We ran HSE06-D3//r2SCAN+rVV10 on HfCl4 adsorbed on dehydrated a-SiO2 with strained, exposed Si sites and a free OH density of 1.4 nm⁻² (coverage 0.69 per nm², reacted: split into HfCl3 (on O) and Cl (on Si), 1 Hf-Cl bond opened) (remark: the same calculation in r2SCAN+rVV10 missed its lab check; one small patch, and a learned potential made the glass; the surface is metastable, as it has a lower form; other products may be lower) and found that its reactive adsorption energy E_ads vs. gas-phase adsorbate (more negative = stronger binding) is -3.22 eV.
We ran rev-vdW-DF2 on the band of the symmetric Si-H stretch of SiH2 bonded to two Si (one mode per cell) at the reacting site after the step Si2H6(g) → Si2H5* + H* (at the two atoms of one dimer (bare Si and bare Si)) on otherwise H-covered Si(001)-2×1 (2.4 nm² cell) (remark: not checked against measurements; the product may have lower forms) and found that its IR intensity per cell with the field normal to the surface is 1.6 km/mol.
We ran transition-state theory on optB88-vdW//r2SCAN+rVV10 on the reaction [C5H7O2]* + Mo(CO)6 → [C5H7O2]Mo(CO)5* + CO at a full inhibitor layer of acetylacetone (enol) (bound by Hacac + OH* → C5H7O2* + H2O; 3.6 per nm²) on amorphous Al2O3 with 7.2 OH per nm² (1.11 nm² cell, gas at 10 Pa) (remark: not checked against measurements; one patch of a glass that a learned potential made; the slab has a lower form; with estimated vibrations) and found that its log10(r_net / s⁻¹) per site at 150 °C, competing reactions neglected is -6.6, its log10(r_net / s⁻¹) per site at 250 °C, competing reactions neglected is -5.3 and its log10(r_net / s⁻¹) per site at 350 °C, competing reactions neglected is -4.3.
We ran rev-vdW-DF2//r2SCAN+rVV10 on the reaction [C5H7O2]* + HfCl4 → Cl* + [C5H7O2]HfCl3* at a full inhibitor layer of acetylacetone (enol) (bound by Hacac + OH* → C5H7O2* + H2O; 2.0 per nm²), less one molecule per cell, on OH-terminated amorphous TiO2 (4.1 OH nm⁻²) (supercell area of 1.46 nm²) (remark: not checked against measurements; from a constrained structure, not a true saddle; one patch of a glass that a learned potential made) and found that its apparent barrier (transition state vs. separated reactants) is -0.80 eV and its activation energy from the adsorbed state is 0.55 eV.